When a nanosheet of monoclinic SnWMoS6 [Cm] (1 layer) is calculated with HISS+SOC, the electron band mass is 0.77 m_e.